When tetragonal Ti₄Zn₅ [I4/mmm] is calculated with DFT (r2SCAN), the net magnetic moment μ is 0.00 μ_B/atom.
When orthorhombic TiMn₆Al₆ [Imm2] is calculated with DFT (r2SCAN), the net magnetic moment μ is 0.00 μ_B/atom.
We ran DFT (r2SCAN) on tetragonal Li₆OsN₄ [P4₂/nmc] and found that its net magnetic moment μ is 0.00 μ_B/atom.
We ran DFT (r2SCAN) on Ti2VMo [Fm-3m] and found that its net magnetic moment μ is 0.82 μ_B/atom.
When La2CuSi [P21/m] is calculated with DFT (r2SCAN), the net magnetic moment μ is 0.07 μ_B/atom.
When rhombohedral Na₄Y₃CrS₈ [R3̄m] is calculated with DFT (r2SCAN), the net magnetic moment μ is 0.00 μ_B/atom.
When triclinic CsLiNpBr₅ [P1̄] is calculated with r2SCAN+rVV10, the net magnetic moment μ is 0.50 μ_B/atom.
We ran DFT (r2SCAN) on orthorhombic HfNbMn [Imma] and found that its net magnetic moment μ is 0.00 μ_B/atom.